First-principles data

Within Stillinger-Weber (force field), Hg$_3$ZnS$_2$Te$_2$ in P3m1 is found to have an elastic tensor component C$_{44}$ of 18.50 GPa, a Poisson's ratio (Voigt–Reuss–Hill average) of 0.349, a polycrystalline P-wave velocity of 3.297 km/s, a transverse elastic wave velocity in the polycrystal of 1.587 km/s and a θ$_D$ from the mean sound velocity of 175.4 K.
Within PET-OMat-S (machine-learned potential), Rb$_2$K$_2$MgP$_2$ in R$\bar{3}$m is found to have an elastic tensor component C$_{44}$ of 7.74 GPa, a Poisson's ratio (Voigt–Reuss–Hill average) of 0.255, a polycrystalline P-wave velocity of 3.491 km/s, a transverse elastic wave velocity in the polycrystal of 2.002 km/s and a θ$_D$ from the mean sound velocity of 194.2 K.
Within HSE, YNiO$_2$ in P4/mmm (in the LaNiO$_2$ lattice) (remark: doubtful) is found to have an elastic tensor component C$_{44}$ of 2.02 GPa, a max. atomic spin moment m$_s$ of 1.033 μB and a Poisson's ratio (Voigt–Reuss–Hill average) of 0.358.
AlSc$_4$N$_5$ in R$\bar{3}$m was studied in PET-OMat-S (machine-learned potential), where its elastic tensor component C$_{44}$ equals 131.4 GPa, its Poisson's ratio (Voigt–Reuss–Hill average) equals 0.216, its polycrystalline P-wave velocity equals 9.566 km/s, its transverse elastic wave velocity in the polycrystal equals 5.754 km/s and its θ$_D$ from the mean sound velocity equals 854.1 K.
LiIr2AgO6 in R3 was studied in MACE-MPA-0 (machine-learned potential), where its elastic tensor component C$_{44}$ equals 72.96 GPa, its Poisson's ratio (Voigt–Reuss–Hill average) equals 0.348, its polycrystalline P-wave velocity equals 5.072 km/s, its transverse elastic wave velocity in the polycrystal equals 2.446 km/s and its θ$_D$ from the mean sound velocity equals 368.4 K.
Ir3CuAl6 in P3m1 was studied in MACE-MPA-0 (machine-learned potential), where its elastic tensor component C$_{44}$ equals 74.91 GPa, its Poisson's ratio (Voigt–Reuss–Hill average) equals 0.281, its polycrystalline P-wave velocity equals 5.554 km/s, its transverse elastic wave velocity in the polycrystal equals 3.067 km/s and its θ$_D$ from the mean sound velocity equals 406.5 K.
Nb$_2$Os$_3$Sn$_2$ in R3m was studied in PET-OMat-S (machine-learned potential), where its elastic tensor component C$_{44}$ equals 78.81 GPa, its Poisson's ratio (Voigt–Reuss–Hill average) equals 0.323, its polycrystalline P-wave velocity equals 4.946 km/s, its transverse elastic wave velocity in the polycrystal equals 2.529 km/s and its θ$_D$ from the mean sound velocity equals 320.6 K.
Within r²SCAN, La$_3$Mg$_4$Y in P4/mmm is found to have an elastic tensor component C$_{44}$ of 37.23 GPa and a Poisson's ratio (Voigt–Reuss–Hill average) of 0.249.
Co2Ni in P-3m1 was studied in EAM (force field), where its elastic tensor component C$_{44}$ equals 59.78 GPa, its Poisson's ratio (Voigt–Reuss–Hill average) equals 0.328, its polycrystalline P-wave velocity equals 5.544 km/s, its transverse elastic wave velocity in the polycrystal equals 2.807 km/s and its θ$_D$ from the mean sound velocity equals 420.2 K.
NbPt$_2$Al$_5$ in I4/mmm was studied in MACE-MPA-0 (machine-learned potential), where its elastic tensor component C$_{44}$ equals 73.57 GPa, its Poisson's ratio (Voigt–Reuss–Hill average) equals 0.295, its polycrystalline P-wave velocity equals 5.220 km/s, its transverse elastic wave velocity in the polycrystal equals 2.816 km/s and its θ$_D$ from the mean sound velocity equals 377.7 K.
Sc$_3$Ag$_2$In in P4/mmm was studied in PET-OMat-S (machine-learned potential), where its elastic tensor component C$_{44}$ equals 49.22 GPa, its Poisson's ratio (Voigt–Reuss–Hill average) equals 0.320, its polycrystalline P-wave velocity equals 4.318 km/s, its transverse elastic wave velocity in the polycrystal equals 2.223 km/s and its θ$_D$ from the mean sound velocity equals 268.0 K.
Within PET-OMat-S (machine-learned potential), V$_4$CrRu$_3$ in P4/mmm is found to have an elastic tensor component C$_{44}$ of 88.84 GPa, a Poisson's ratio (Voigt–Reuss–Hill average) of 0.319, a polycrystalline P-wave velocity of 6.420 km/s, a transverse elastic wave velocity in the polycrystal of 3.312 km/s and a θ$_D$ from the mean sound velocity of 466.6 K.
Within PET-OMat-S (machine-learned potential), Os$_4$Au$_5$ in I4/mmm is found to have an elastic tensor component C$_{44}$ of 88.58 GPa, a Poisson's ratio (Voigt–Reuss–Hill average) of 0.362, a polycrystalline P-wave velocity of 3.809 km/s, a transverse elastic wave velocity in the polycrystal of 1.773 km/s and a θ$_D$ from the mean sound velocity of 234.3 K.
Within PET-OMat-S (machine-learned potential), MnNi$_2$Al$_3$ in P4/mmm is found to have an elastic tensor component C$_{44}$ of 122.6 GPa, a Poisson's ratio (Voigt–Reuss–Hill average) of 0.294, a polycrystalline P-wave velocity of 6.667 km/s, a transverse elastic wave velocity in the polycrystal of 3.603 km/s and a θ$_D$ from the mean sound velocity of 517.6 K.
Within MACE-MPA-0 (machine-learned potential), MnCoPd$_2$Fe$_8$ in I4mm is found to have an elastic tensor component C$_{44}$ of 106.0 GPa, a Poisson's ratio (Voigt–Reuss–Hill average) of 0.309, a polycrystalline P-wave velocity of 5.265 km/s, a transverse elastic wave velocity in the polycrystal of 2.766 km/s and a θ$_D$ from the mean sound velocity of 395.3 K.
Within MACE-MPA-0 (machine-learned potential), Ti$_2$FeIr$_2$CoAl$_2$ in P$\bar{4}$m2 is found to have an elastic tensor component C$_{44}$ of 121.0 GPa, a Poisson's ratio (Voigt–Reuss–Hill average) of 0.315, a polycrystalline P-wave velocity of 5.746 km/s, a transverse elastic wave velocity in the polycrystal of 2.985 km/s and a θ$_D$ from the mean sound velocity of 417.2 K.